Computed values

Compound & Case & Theory & Remark & Result \\
\hline
TiN(100) (clean surface) & reaction C6H18NSi2* → CH3* + C5H15NSi2* at a full inhibitor layer of hexamethyldisilazane (bound by SiMe3(NHSiMe3) → Si2C6H18N* + ½ H2; 1.7 per nm²), supercell area of 1.78 nm² & rev-vdW-DF2//r²SCAN+rVV10 & r2SCAN+rVV10 missed its lab check on layers' densities and losses; an unconfirmed saddle; the saddle may be that of another motion & activation barrier 1.56 eV \\
surface-hydroxylated ($\bar{1}$11)-oriented monoclinic HfO$_2$ carrying 2.3 terminally bound and 2.3 bridged OH per nm² & reaction OH* + BuSH → SBu* + H2O (BuSH = butanethiol), supercell area of 1.31 nm² & HSE06-D3(BJ)//r²SCAN+rVV10 & r2SCAN+rVV10 missed its lab check on barriers; a lower path may exist & activation barrier (from the adsorbed state) 0.37 eV; transition-state energy (relative to the separated reactants) -0.99 eV \\